* NbWS3Se [Pm], sheet, 1 layer: r2SCAN+D3(BJ) DOS within ~0.2 eV of E_F 0.405 states/eV per atom